First-principles data

orthorhombic CuAgP2N4 (space group P2221), superlattice with 2/2 periodicity / HSE / mean distance from Ag to its 4 nearest neighbours 2.301 Å